Computed values

DFT-PBEsol gives monoclinic Ca₂Ga₄Se₃S₅ [Pm, monoclinic] a volume of 22.5 Å³ per atom.